Calculated properties

compound, space group, system, functional, remark, electron effective mass m* [mₑ]
cesium potassium magnesium antimonide CsKMg2Sb2, P4mm, -, GGA-PBEsol, -, 0.28
cesium calcium selenide Cs2CaSe2, Ibam, -, GGA-PBEsol, -, 0.30
Mg3 S2 Se1 Te1 Zn1, Pmm2, -, r²SCAN, -, 0.25
ordered PbS0.5Se0.5, Fmmm, -, r²SCAN, doubtful, 0.16
barium calcium lead selenide Ba2CaPbSe4, P2/m, -, r²SCAN, doubtful, 0.46
tungsten osmium telluride W2OsTe4, P-1, -, GGA-PBEsol, doubtful: the gap is so narrow that the bands may be inverted, 0.62
rubidium nickel bromide Rb2NiBr5, I4mm, -, r²SCAN, -, 2.10
CaPS3, R-3, "sheet, 3 layers", HISS, -, 0.57
rubidium sodium cadmium oxide RbNaCdO2, C2/c, -, BEEF-vdW, -, 0.33
Al1 B3 N2 P2, Cm, -, TASK, -, 0.84
magnesium vanadium oxide Mg4VO5, I4/m, -, r²SCAN, not the ground state, 0.37
I1 O2 Ta1, Cmcm, -, r2SCAN+D3(BJ), -, 0.48